Computed values

At the BEEF-vdW level, ReMoW2S8 in Imm2 shows a density of states within about 0.4 eV of the Fermi level of 0.251 states/eV per atom.
At the PBEsol level, Pt substituting for Pd (site 2 of 3) in Ba2Pd4SbBi3 in C222 (1 in 12) shows a density of states within about 0.4 eV of the Fermi level of 0.518 states/eV per atom.
At the vdW-DF2 level, NbMo3S4Se4 in P-6m2 shows a density of states within about 0.4 eV of the Fermi level of 0.246 states/eV per atom, a shear modulus (Hill average) of 21.88 GPa, a Young's modulus (Hill average) of 55.96 GPa, an elastic constant C11 of 146.3 GPa, an elastic constant C12 of 46.20 GPa and an elastic constant C13 of 9.46 GPa.
According to mBEEF, a neutral In vacancy in Nb5In in P4/mmm (24-atom cell) has a density of states within about 0.4 eV of the Fermi level of 0.907 states/eV per atom.
According to HSE12s, a Sc-for-Ti substitution (next to 4 Pd and 4 Ti) in ZnPdTi2 in F-43m (1/16 substitution) has a density of states within about 0.4 eV of the Fermi level of 0.502 states/eV per atom, a spin polarisation near the Fermi level of 11.69 %, a net spin moment of the cell of 20.53 μB and a largest spin moment on one atom of 1.493 μB.
According to PBEsol, a Ge-for-As substitution in CuCaAs in P63/mmc (1/8 substitution) has a density of states within about 0.4 eV of the Fermi level of 0.156 states/eV per atom.
At the vdW-DF-cx level, an As-for-Au substitution in AuMn2CrN in P2 (1/6 substitution) shows a density of states within about 0.4 eV of the Fermi level of 0.873 states/eV per atom, a spin polarisation near the Fermi level of -0.10 %, a net spin moment of the cell of 1.922 μB and a largest spin moment on one atom of 2.957 μB.
According to WC, Au substituting for Pd in NbRh2Pd in P4/mmm (1 in 8) has a density of states within about 0.4 eV of the Fermi level of 0.646 states/eV per atom.
At the r2SCAN level, a Hf-for-Ti substitution in AlAuMoTi in Pmmm (1/8 substitution) shows a density of states within about 0.4 eV of the Fermi level of 0.601 states/eV per atom.
At the LDA level, Sc4GeSe3 in I4/mmm shows a density of states within about 0.4 eV of the Fermi level of 0.440 states/eV per atom.
At the r²SCAN+rVV10 level, CrTi4N5 in R-3m shows a density of states within about 0.4 eV of the Fermi level of 0.383 states/eV per atom, a spin polarisation near the Fermi level of -6.64 % and a largest spin moment on one atom of 2.615 μB.
At the HSE06 level, a neutral In-on-P antisite (next to 3 B) in InB4P5 in Cm (calculated in a cell of 30 atoms) shows a density of states within about 0.4 eV of the Fermi level of 0.078 states/eV per atom.
At the HSEsol level, PtMg4Si2 in R-3m shows a density of states within about 0.4 eV of the Fermi level of 0.299 states/eV per atom.
At the PBEsol level, a neutral Al vacancy in AlY2Mg in P4/mmm (calculated in a cell of 32 atoms) shows a density of states within about 0.4 eV of the Fermi level of 0.813 states/eV per atom.
At the rMGGAC level, GaPt9Hf2 in P4/mmm shows a density of states within about 0.4 eV of the Fermi level of 0.363 states/eV per atom.
According to AM05, D024 TiPt3 in P63/mmc has a density of states within about 0.4 eV of the Fermi level of 0.579 states/eV per atom.